ordered In0.75Ga0.25N (space group I-42m, tetragonal), neutral H_{i} defect, relative to the pure elements, supercell of 32 atoms / PET-OMat-S (machine-learned potential) / formation energy 0.63 eV